DFT results

Calculations on the band of the antisymmetric deformation of SiH3 bonded to Ge (mixed with the antisymmetric deformation of SiH3 bonded to Si; 2 modes per cell) at the reacting site after the step Si2H6(g) → SiH3* + SiH3* (at the two atoms of one dimer (bare Si and bare Ge)) on otherwise H-terminated Si(001)-2×1 (in-plane cell area of 2.4 nm²) with r2SCAN+rVV10 (remark: the product may have lower forms) yield an intensity-weighted band centre (harmonic) of 937 cm-1 and a harmonic vibrational frequency upon H-to-D isotopic substitution of 672 cm-1.
With DFT-PBEsol, we obtain for the band of the Si-O stretch of OH bonded to Si (mixed with the bend of OH bonded to Si; motion of the slab's own bonds; the lower in wavenumber of 2 such; 2 modes per cell) at the reacting site before the step O-MoCl4* + H2O → O-MoCl3(OH)* + HCl (earlier: MoCl5 binds at O-H and loses Cl as HCl) on α-cristobalite SiO₂(101) with a single-silanol density of 4.9 nm⁻² (in-plane cell area of 1.6 nm²) (remark: such values missed their lab check in r2SCAN+rVV10) an intensity-weighted band centre (harmonic) of 893 cm-1.
Calculations on the band of the antisymmetric C-H stretch of CH3 bonded to N (the lower in wavenumber of 2 such; 3 modes per cell) at the reacting site after the step N-H* + Hf(NMe2)4 → N-Hf(NMe2)3* + HNMe2 on β-Si3N4(0001) with 6.0 NH2 and 6.0 NH per nm² (1.5 nm² cell) with r2SCAN+rVV10 (remark: such values missed their lab check in r2SCAN+rVV10; the product may have lower forms) yield an intensity-weighted band centre (harmonic) of 2934 cm-1, a Morse-estimated fundamental ν_01 of 2801 cm-1 and a harmonic vibrational frequency upon H-to-D isotopic substitution of 2171 cm-1.
With PBEsol at r2SCAN's lattice, we obtain for the N_O-Ti_Hf complex in monoclinic HfO₂ (P2₁/c) (charge +3, at a 3-fold site of O, C1 symmetry, local vibrational mode: the only one) (remark: its lab check passed, but had no case like this; the structure may be metastable in r2SCAN) a harmonic wavenumber of 924 cm-1.
Calculations on the C_Al-Zr_Al complex in alpha-Al₂O₃ (R3̄c) (charge +2, C3 symmetry, local vibrational mode: the 2nd highest of 2, mostly of atoms other than the defect's C) with HSE06 at r2SCAN's lattice (remark: its lab check passed, but had no case like this) yield a harmonic wavenumber of 1079 cm-1.